Simulation summary

Crystal  System  Method  Remark  Shortest bond length Hf-O [Å]  Longest bond length Hf-O [Å]  Bond length Hf-Cl (to the adsorbate) [Å]
hydroxylated monoclinic HfO2(-111), with 2.3 terminal OH and 2.3 bridging OH per nm²  surface Hf atom (bonded to 6 O, and to Cl of the adsorbate; 2.0 Å below the adsorbate-free surface's top heavy atom) beside reacted SiMe3Cl (split into C3H9Si (on O) and Cl (on Hf)), coverage 0.76 per nm²  r²SCAN+rVV10  other products may be lower  2.07  2.24  2.52